{"compound": "rutile germania(100)", "space_group": "P42/mnm, tetragonal", "system": "film 6.6 angstroms in thickness", "method": "PBE+D3(BJ)", "CBM depth below vacuum [eV]": 6.03}
{"compound": "ZnCd3Te4", "space_group": "P-43m, cubic", "system": "neutral point defect Li_{i}, 32 atoms/cell", "method": "PBE+D3", "calculated maximum bandgap in the neighbourhood of the Fermi energy [eV]": 1.101, "calculated ε(lowest unoccupied) − ε(highest occupied) [eV]": 0.000}
{"compound": "CoPtNi2Si4(100)", "space_group": "P21/m, monoclinic", "system": "film 7.7 angstroms in thickness", "method": "r2SCAN+rVV10", "density of electronic states g(E) within roughly 0.2 eV on either side of the Fermi level [states/eV per atom]": 0.402}
{"compound": "monoclinic strontium zinc tungstate", "method": "PBE", "calculated E_g (direct) [eV]": 3.106}
{"compound": "Hf2IrPtSi2", "space_group": "Pmc21, orthorhombic", "system": "neutral point defect Si_{i}, 24-site supercell, all Δμ = 0 relative to the elemental phases", "method": "r2SCAN", "energy of formation [eV]": 4.35}
{"compound": "tetragonal tungsten disilicide(001)", "space_group": "I4/mmm, tetragonal", "system": "film 7.8 angstroms in thickness", "method": "r2SCAN+SOC", "remark": "doubtful: it includes the strain energy of another functional's geometry", "surface formation energy [J m⁻²]": 2.62}
{"compound": "InGaBAs3", "space_group": "P3m1, trigonal", "system": "point defect Se_{As} (next to 3 B and 1 Ga), 1/12 substitution", "method": "PBE", "remark": "doubtful", "density of electronic states g(E) within roughly 0.4 eV on either side of the Fermi level [states/eV per atom]": 0.159}
{"compound": "CdHgTe2", "space_group": "P3m1, trigonal", "method": "r2SCAN", "remark": "doubtful: it includes the strain energy of another functional's geometry", "heat of formation [eV/atom]": -0.36}
{"compound": "GeSi2C2Sn", "space_group": "P3m1, trigonal", "method": "PBE+D3(BJ)", "density of electronic states g(E) within roughly 0.4 eV on either side of the Fermi level [states/eV per atom]": 0.111}
{"compound": "Nb4AsP3", "space_group": "Cm, monoclinic", "system": "neutral point defect Va_{Nb} (site 2 of 4), 24-site supercell, all Δμ = 0 relative to the elemental phases", "method": "PBE", "energy of formation [eV]": 4.23}
{"compound": "YTi2S4I(101)", "space_group": "P4/mmm, tetragonal", "system": "film 12.4 angstroms in thickness", "method": "PBEsol", "surface formation energy [J m⁻²]": 0.30}
{"compound": "TiMo2", "space_group": "Fmmm, orthorhombic", "method": "PET-OMAD-S (machine-learned potential)", "heat of formation [eV/atom]": -0.07}